## Si(001)-(2×1):H surface, apart from the reacting sites, reaction Si2H6(g) → SiH3* + SiH3* (dissociative adsorption; SiH3 goes to the As atom and SiH3 to the Si atom) at the two atoms of one dimer (bare Si and bare As), 2.36 nm² cell
r²SCAN+rVV10 results
Si-As bond length of the newly formed bond in the product: 2.36 Å
Si-Si bond length of the newly formed bond in the product: 2.34 Å